Computed values

compound, space group, system, method, result
ZrNiSi2, Pmc21, +1.5% biaxial strain in the (100) plane, r2SCAN meta-GGA, mean atomic volume 15.2 A^3/atom
tetragonal Ba₂ZrSnO₆, P4/mmm, -, MACE-MPA-0 (machine-learned potential), polycrystalline shear modulus in the Voigt-Reuss-Hill approximation 82.25 GPa; E_Hill 206.5 GPa; C11 259.4 GPa; C12 78.08 GPa; C13 80.83 GPa; C33 267.4 GPa